Calculated properties

1. Pt2IrGe in Fmmm: DFT-r2SCAN ΔHf -0.20 eV/atom
2. orthorhombic Ti₂RuSi₂ in Immm: DFT-HSE06 ΔHf -0.82 eV/atom
3. monoclinic PbTiAlSnO₆ in Pm: BLYP ΔHf -2.23 eV/atom
4. VCr3Ru4 in Im-3m: PET-OMat-S (machine-learned potential) ΔHf 0.08 eV/atom